First-principles data

Within GGA-PBE, ordered In₀.₅Ga₀.₅Se in P4/mmm is found to have a theoretical density of 5.975 g/cc, a ⟨d_NN⟩ of 2.868 angstrom, a unit-cell parameter a of 4.057 angstrom, a lattice constant c of 5.784 angstrom and an average of the 6 shortest interatomic distances from the Se site of 2.876 angstrom.